Computed values

crystal & space group & system & functional & volume occupied by a single inserted Li atom [Å3] & ΔM_tot of the cell on adding one Li atom [μB] \\
\hline
orthorhombic Mg2HfTe4 & Cmmm & lithium at an interstitial site (Li(i)) & r2SCAN+rVV10 & 2.1 & 0.00 \\
Mg2Sn3Se8 & P213 & interstitial Li & r2SCAN+rVV10 & 12.7 & 0.00 \\